Within r2SCAN, Hf₂ZrTa₃Cr₆ (No. 65) is found to have a mean density of states in a window of roughly ±0.4 eV centred on E_F of 0.885 states/eV per atom, a spin polarization ratio near the Fermi energy of -76.10 % and a maximum site-projected spin moment of 1.785 Bohr magnetons.
Within PBEsol, EuZn₃In (No. 107) is found to have a bulk modulus K of 61 GPa.
Within PBEsol, Ba₃La₄O₉ (No. 155) is found to have a CBM effective mass of 0.55 mₑ.
Within HSE06+BSE, CaLa₂TiO₆ (No. 148) (remark: doubtful) is found to have an exciton binding energy (lowest direct state) of 0.926 eV, an optical gap (lowest bright exciton) of 4.148 eV and a refractive index n at 589 nm with electron-hole interaction of 2.184.